Calculated properties

| crystal | space group | functional | electron effective mass m* [m₀] |
|---|---|---|---|
| InScLu$_2$N$_4$ | I$\bar{4}$m2, no. 119 | PBEsol | 0.24 |
| Al$_2$AsSb | P3m1, no. 156 | PBE | 0.11 |